Formula & Symmetry & Functional & Remark & Calculated bandgap [eV] \\
\hline
rhombohedral Sm₃TbO₆ & R3̄ & HSE06 hybrid DFT & 4f levels left out & 5.43 \\
trigonal YSc₂N₃ & P3̄m1 & HSE06 hybrid DFT & - & 0.91 \\
C4H12Co2N2O8P2 & P-1 & HSE06 hybrid DFT & - & 5.14 \\
trigonal NaPtAtO₆ & P312 & HSE06 hybrid DFT & - & 1.85 \\